First-principles data

Task: estimate the HISS result for the (11-20) facet of Hf<sub>4</sub>BiAsP<sub>2</sub> (space group P-6m2) (9.3 Å thick layer) (remark: doubtful: it includes the strain energy of another functional's geometry).
Answer: surface energy 1.69 J m⁻²

Task: estimate the SevenNet-l3i5 (machine-learned potential) result for the (010) surface of CdSnZnO3 (space group P21/m) (8.8 Å film).
Answer: surface energy 0.37 J m⁻²

Q: What does DFT (LDA) give for the (100) surface of BaRh2GaAs (space group I4mm) (6.3 Å film) (remark: doubtful: it includes the strain energy of another functional's geometry)?
A: The surface energy is 1.43 J m⁻².

Task: estimate the DFT-PBEsol result for the (11-20) facet of Ag<sub>2</sub>GaAl<sub>4</sub> (space group R-3m) (4.5 Å thick layer).
Answer: surface energy 1.02 J m⁻²

Q: What does PET-OMat-S (machine-learned potential) give for the (100) facet of In<sub>2</sub>Al<sub>3</sub>N<sub>5</sub> (space group C2) (14.6 Å thick layer)?
A: The surface energy is 2.42 J m⁻².

Q: What does HSEsol give for the (11-20) facet of LaCrAs<sub>2</sub> (space group R-3m) (4.0 Å thick layer) (remark: doubtful: it includes the strain energy of another functional's geometry)?
A: The surface energy is 1.09 J m⁻².

Q: What does PET-MAD-S 1.6+D3(BJ) (machine-learned potential) give for the (100) surface of Rb5Au3O2 (space group Pbam) (11.0 Å film)?
A: The surface energy is 0.43 J m⁻².

Task: estimate the DFT-r2SCAN result for the (001) facet of V<sub>3</sub>Ru (space group Cmcm) (4.2 Å thick layer).
Answer: surface energy 2.98 J m⁻²